Calculated properties

Q: What does r2SCAN+SOC give for CaScAu in P-62m, hexagonal?
A: The V/N is 24.2 Å³ per atom.

Task: estimate the DFT-r2SCAN result for FePt₆Zn in P4/mmm, tetragonal.
Answer: V/N 14.7 Å³ per atom